{"compound": "Y2ScN3 (11-20)", "space_group": "No. 164", "system": "10.0 Å film", "method": "r2SCAN", "surface energy γ [J/m2]": 2.31}
{"compound": "CdZn4S2Se3 (11-20)", "space_group": "No. 160", "system": "7.9 Å film", "method": "LDA", "remark": "doubtful: it includes the strain energy of another functional's geometry", "surface energy γ [J/m2]": 0.50}
{"compound": "HfCoSi (1 0 0)", "space_group": "No. 129", "system": "5.5 Å film", "method": "SevenNet-l3i5 (machine-learned potential)", "surface energy γ [J/m2]": 2.07}
{"compound": "TiV2Ir", "space_group": "F-43m", "system": "(110) surface, 4.3 Å film", "method": "HSE06", "remark": "doubtful: it includes the strain energy of another functional's geometry", "surface energy γ [J/m2]": 2.65}
{"compound": "Bi3Se3O (0001)", "space_group": "No. 176", "system": "6.0 Å film", "method": "SevenNet-0 (machine-learned potential)", "surface energy γ [J/m2]": 0.04}
{"compound": "Sc4Ir2Si (10-11)", "space_group": "No. 166", "system": "15.4 Å film", "method": "vdW-DF-cx", "remark": "doubtful: it includes the strain energy of another functional's geometry", "surface energy γ [J/m2]": 2.03}
{"compound": "Nb4Ru5Zn (1 1 0)", "space_group": "No. 123", "system": "8.9 Å film", "method": "r2SCAN", "surface energy γ [J/m2]": 2.06}
{"compound": "Cu2RhSe4", "space_group": "P2/m", "system": "(001) surface, 11.4 Å film", "method": "PBEsol", "surface energy γ [J/m2]": 0.56}
{"compound": "RaSrCdSb2 (1 1 0)", "space_group": "No. 36", "system": "9.4 Å film", "method": "SCAN+rVV10", "remark": "doubtful: it includes the strain energy of another functional's geometry", "surface energy γ [J/m2]": 0.78}
{"compound": "Cd3S2Se (0 1 0)", "space_group": "No. 43", "system": "18.8 Å film", "method": "r2SCAN+D3(BJ)", "remark": "doubtful: it includes the strain energy of another functional's geometry", "surface energy γ [J/m2]": 0.53}
{"compound": "Sc4Pd2AuGa (10-10)", "space_group": "No. 166", "system": "6.7 Å film", "method": "HSE06", "remark": "doubtful: it includes the strain energy of another functional's geometry", "surface energy γ [J/m2]": 1.41}
{"compound": "Sc4ZrN5 (0 1 0)", "space_group": "No. 71", "system": "6.7 Å film", "method": "r2SCAN", "surface energy γ [J/m2]": 1.50}
{"compound": "Rh2Pt", "space_group": "I4/mmm", "system": "(100) surface, 4.1 Å film", "method": "WC", "remark": "doubtful: it includes the strain energy of another functional's geometry", "surface energy γ [J/m2]": 2.78}
{"compound": "Li4BaBi2", "space_group": "R-3m", "system": "(10-10) surface, 4.2 Å film", "method": "PBEsol", "remark": "doubtful: the cells may differ in a second way, such as a distortion that only some of them made, so their differences needn't come from the stated change", "surface energy γ [J/m2]": 0.64}
{"compound": "Ba2Y2Ge2O (1 0 0)", "space_group": "No. 139", "system": "7.0 Å film", "method": "r2SCAN+D3(BJ)", "remark": "doubtful: it includes the strain energy of another functional's geometry", "surface energy γ [J/m2]": 1.18}
{"compound": "RuNbO4 (1 1 0)", "space_group": "No. 109", "system": "7.2 Å film", "method": "HISS", "remark": "doubtful: it includes the strain energy of another functional's geometry", "surface energy γ [J/m2]": 1.37}
{"compound": "K2TiF5", "space_group": "Immm", "system": "(100) surface, 4.0 Å film", "method": "r2SCAN", "surface energy γ [J/m2]": 0.46}
{"compound": "TiTaCN (11-20)", "space_group": "No. 160", "system": "9.2 Å film", "method": "HSE06", "remark": "doubtful: it includes the strain energy of another functional's geometry", "surface energy γ [J/m2]": 3.07}
{"compound": "Ge5S2SeTe2 (0 1 0)", "space_group": "No. 8", "system": "5.9 Å film", "method": "PBEsol", "surface energy γ [J/m2]": 0.38}
{"compound": "Pb4GeTe5 (1 1 0)", "space_group": "No. 79", "system": "7.1 Å film", "method": "PET-OMat-S (machine-learned potential)", "surface energy γ [J/m2]": 0.21}
{"compound": "Ir2Rh7 (11-20)", "space_group": "No. 162", "system": "7.0 Å film", "method": "PET-OMat-S (machine-learned potential)", "surface energy γ [J/m2]": 2.39}
{"compound": "Rh3Cu (1 0 0)", "space_group": "No. 139", "system": "3.7 Å film", "method": "HSE03", "remark": "doubtful: it includes the strain energy of another functional's geometry", "surface energy γ [J/m2]": 2.18}
{"compound": "K3LaF6 (0 1 0)", "space_group": "No. 12", "system": "6.7 Å film", "method": "PBEsol", "surface energy γ [J/m2]": 0.23}
{"compound": "Mg3RhCu2 (1 1 0)", "space_group": "No. 123", "system": "6.6 Å film", "method": "r2SCAN+SOC", "surface energy γ [J/m2]": 1.29}